AlGaAsSb(11-20) [R3m], 8.4 Å thick
functional: PET-MAD-S 1.6 (machine-learned potential)
surface formation energy: 0.6 J/m²

ordered Sb2Se1.5Te1.5(010) [C2/m], 8.3 Å thick
functional: PBEsol+D3
remark: doubtful: it includes the strain energy of another functional's geometry
surface formation energy: 0.6 J/m²

TiSiO4 [P21], (001) surface, 4.8 Å film
functional: r²SCAN
remark: doubtful: it includes the strain energy of another functional's geometry
surface formation energy: 1.3 J/m²

ordered W0.5Mo0.5Si2(010) [Cmmm], 15.8 Å thick
functional: SevenNet-0 (machine-learned potential)
surface formation energy: 1.2 J/m²

Ni2CeSiGe(100) [I4mm], 6.1 Å thick
functional: PET-OMat-S (machine-learned potential)
surface formation energy: 1.4 J/m²

ZnMgSSe(11-20) [P3m1], 8.1 Å thick
functional: PET-MAD-S 1.6 (machine-learned potential)
surface formation energy: 0.5 J/m²

cubic germanium telluride(100) [Fm-3m], 12.0 Å thick
functional: PBEsol
surface formation energy: 0.2 J/m²

AlGaInN3(001) [P2_1], 9.8 Å thick
functional: PBEsol+D3
remark: doubtful: it includes the strain energy of another functional's geometry
surface formation energy: 2.3 J/m²

Al2AgNi(11-20) [R-3m], 7.0 Å thick
functional: EAM (force field)
surface formation energy: 1.2 J/m²

rock-salt lithium chloride(110) [Fm-3m], 14.6 Å thick
functional: PBE
surface formation energy: 0.3 J/m²

antifluorite magnesium germanide(311) [Fm-3m], 13.4 Å thick
functional: r²SCAN
surface formation energy: 1.3 J/m²

Ga3As2Sb(11-20) [P3m1], 4.1 Å thick
functional: PBEsol
surface formation energy: 0.5 J/m²

InSc2YN4(100) [I-4m2], 11.6 Å thick
functional: LDA
remark: doubtful: it includes the strain energy of another functional's geometry
surface formation energy: 1.3 J/m²

KBrF6 (potassium hexafluorobromate) [R-3], (11-20)-oriented surface, 7.6 Å thick
functional: PBEsol
surface formation energy: 0.0 J/m²

NiScSi(010) [Pnma], 6.0 Å thick
functional: PET-OMat-S (machine-learned potential)
surface formation energy: 1.8 J/m²

ordered W0.4Mo0.6(100) [C2/m], 19.4 Å thick
functional: PET-OMAD-S (machine-learned potential)
surface formation energy: 3.2 J/m²